LAK on r²SCAN geometries gives a Zn atom (bonded to 4 O; 2.29 Å from the defect) at interstitial H (charge +1; as a hydroxyl; nearest metals Zn at 2.3 Å, Ga at 2.5 Å, In at 2.6 Å, Zn at 2.8 Å and In at 2.9 Å) in low-density non-crystalline InGaZnO4 (mass density 5.53 g/cm³) (remark: such values missed their lab check; a learned potential made the glass) a quadrupole coupling C_Q of ⁶⁷Zn of -13.1 MHz.